Calculated properties

formula & space group & system & method & remark & result \\
\hline
GaY3Zn2 & P-3m1 & (10-10) facet, film 8.6 angstroms in thickness & vdW-DF & doubtful: it includes the strain energy of another functional's geometry & surface energy 1.25 J/m² \\
N2OZr2 & I4/mmm & - & HSE06 hybrid DFT & - & volume 17.6 Å³ per atom \\
hexagonal close-packed barium metal & - & (0001) facet, film 3.6 angstroms in thickness & r2SCAN meta-GGA & - & surface energy 0.36 J/m² \\
Ru2RhNi2Al5 & P4mm & - & rev-vdW-DF2 & - & density of states within about 0.4 eV of the Fermi level 0.451 states/eV per atom \\
In2Ir2Sr & I4/mmm & (100) facet, film 4.5 angstroms in thickness & DFT-LDA & doubtful: it includes the strain energy of another functional's geometry & surface energy 1.31 J/m² \\
KBr3 (potassium tribromide) & R-3m & Cl(Br) (2-fold site), 1/24 substitution & DFT-LDA & - & substitution energy 0.21 eV \\
ClF2NaSn & P21/m & (110) facet, film 10.0 angstroms in thickness & HISS & - & computed smallest direct gap 5.141 eV \\
NbMo2Pt4Al4 & Cm & neutral Pt vacancy (next to 2 Al, 2 Mo, 2 Nb and 6 Pt), 33-atom cell & HSE06 hybrid DFT & doubtful: the average over energy may be far from the value at the Fermi level itself, and can even change the other way & density of states within about 0.4 eV of the Fermi level 0.409 states/eV per atom \\
AcCuTeO6 & P312 & (11-20) surface, 10.4 Å film & r2SCAN+D3(BJ) & doubtful: it includes the strain energy of another functional's geometry & surface energy 1.44 J/m² \\
Fe2Ir5Ni2 & - & (001) thin film, film thickness ~11 Å, plane indexed on the ordered lattice, Cu replacing the outermost Fe atoms & r2SCAN meta-GGA & doubtful & work function 5.20 eV \\
Nb2PdS4 & P-1 & - & optPBE-vdW & - & density of states within about 0.4 eV of the Fermi level 0.532 states/eV per atom \\
AgMgPdSr & R3m & - & r2SCAN meta-GGA & - & volume 24.6 Å³ per atom \\
Rh8Sn & I4/mmm & (001) facet, film 3.8 angstroms in thickness & DFT (PBEsol) & - & computed band gap 0.00 eV \\
AuLa2Pd4Sb3 & P-4m2 & neutral Au(i), relative to the pure elements, supercell of 30 atoms & WC & doubtful: it includes the strain energy of another functional's geometry & formation energy 1.27 eV \\
Ag7Au2Ga2 & C2/m & - & DFT (PBEsol) & - & shortest distance between two atoms 2.604 Å \\
Cu2MgSe2 & R-3m & - & MVS & - & hole mass (harmonic mean over directions) 0.618 m_e \\